First-principles data

Task: estimate the PBE+D3(BJ) result for MoReTi₂S₈ (space group P3m1) ([112̄0]–[11̄00] shear strain: +4.5%).
Answer: max. atomic spin moment ms 0.234 μB, energy difference ΔE with respect to the unstrained lattice 4.976 meV atom⁻¹ and shearing stress (τ) 2.027 GPa